We ran RPBE ΔSCF on r2SCAN+rVV10 geometries on a surface Mo atom (bonded to O and 9 Mo, and to N and 2 F of the adsorbate; 0.9 Å below the adsorbate-free surface's top heavy atom) beside reacted NF3 (split into N (on Mo) and 3 × F (on Mo)) on Mo(110) with one threefold-site O atom per two top-layer Mo atoms (2×1 periodicity) (θ = 0.89 nm⁻²) (remark: its lab check passed, but had no case like this; other products may be lower) and found that its Mo 3d5/2 BE (vs. E$_F$, one-point calibration to experiment) is 228.59 eV and its molybdenum 3d5/2 core-electron binding energy shift (ΔCEBE) from the same level in the substrate is 0.70 eV. We ran r²SCAN on a Zn atom (bonded to 4 O; to 5 O without the defect; 2.33 Å from the defect) at an O vacancy holding one H (charge -1; as H on metal; the missing O was bonded to 2 In and 2 Zn; nearest metals Zn at 2.1 Å, In at 2.2 Å, In at 2.3 Å, Zn at 2.3 Å and Ga at 3.4 Å) in reduced-density amorphous InGaZnO$_4$ (ρ = 5.24 g cm⁻³) (remark: not checked against measurements; a learned potential made the glass; it may ionize in a larger cell; metals trap two of the electrons, and in HSE06 such forms are almost never as stable as charge +1; without the cell's charged background, about 0.2 eV higher per unit of positive charge; with the core hole its sign may differ) and found that its ΔE$_B$(Zn 1s, initial state) with respect to the pristine-film Zn average is 0.52 eV and its initial-state chemical shift of the Zn 1s XPS binding energy from the same atom's defect-free value is 0.48 eV.